Simulation summary

[HSE06] Mo2IrRh in P4/mmm (remark: doubtful: it includes the strain energy of another functional's geometry): formation energy from the elements = -0.28 eV per atom